{"compound": "CaRhO6Br", "space_group": "P312", "method": "HSE06", "calculated minimum direct band gap [eV]": 2.852, "m_h* (harmonic average over directions) [m0]": 2.514, "arithmetic mean of the Voigt and Reuss shear moduli [GPa]": 60.26, "isotropic Young's modulus in the Voigt–Reuss–Hill (VRH) scheme [GPa]": 154.9, "C11 [GPa]": 284.7, "C12 [GPa]": 133.5}